{"compound": "MnRhTe", "space_group": "F-43m, cubic", "method": "DFT-r2SCAN", "cell volume per atom [Å^3/atom]": 19.3}